Simulation summary

1. Fr4RbBr5 [Immm], (010)-oriented surface, 10.9 Å film: sX-LDA ionization potential 6.35 eV